HgHfS2 (R3m) was studied in r²SCAN + SOC, where its spin-orbit-induced spin splitting in the valence band equals 14 meV and its conduction-band spin splitting Δc equals 2 meV. monoclinic AgCsTe₂ (C2/m, monoclinic) was studied in r²SCAN + SOC, where its spin-orbit-induced spin splitting in the valence band equals 0.00 meV, its VB spin-splitting coefficient α equals 0.00 eV Å, its conduction-band spin splitting Δc equals 0.00 meV and its k-linear conduction-band spin-splitting coefficient equals 0.00 eV Å. trigonal Ba₅Ga₆H₂ (P3̄c1, trigonal) was studied in r²SCAN + SOC, where its spin-orbit-induced spin splitting in the valence band equals 0.00 meV, its VB spin-splitting coefficient α equals 0.00 eV Å, its conduction-band spin splitting Δc equals 0.00 meV and its k-linear conduction-band spin-splitting coefficient equals 0.00 eV Å. Within r²SCAN + SOC, K2CuMgBr5 (Cmc21) is found to have a spin-orbit-induced spin splitting in the valence band of 20 meV, a VB spin-splitting coefficient α of 0.24 eV Å and a conduction-band spin splitting Δc of 0.00 meV.